First-principles data

* HfZrPt2Ga4 [Amm2]: HSE06 K0 158 GPa